Simulation summary

- tetragonal CdSiP2 (space group I-42d): HSE06 mean atomic volume 21.2 Å³ per atom
- rhombohedral MnVZr2 (space group R-3m): HSE06 (remark: doubtful: the cells may be in different spin or electronic states, so their differences needn't come from the stated change) mean atomic volume 19.9 Å³ per atom